Compound; System; Functional; Remark; Calculated band gap (counting any defect levels) [eV]
La-doped wurtzite AlN with La on 8.33% of cation sites; (0001) growth plane, -1% biaxial strain, disorder represented by a single quasi-random Al44La4N48 supercell; HSE06 on r2SCAN+rVV10 geometries; this method missed its lab check; 4.26